| Formula | Space group | Case | Method | Result |
|---|---|---|---|---|
| RuIr₃ | P6₃/mmc, #194 | - | r2SCAN meta-GGA | atomic volume 14.0 Å³/atom |
| PdSnS | P2₁3, #198 | neutral sulfur vacancy, 24-atom simulation cell | TPSS | calculated electronic gap between occupied and empty levels 0.029 eV |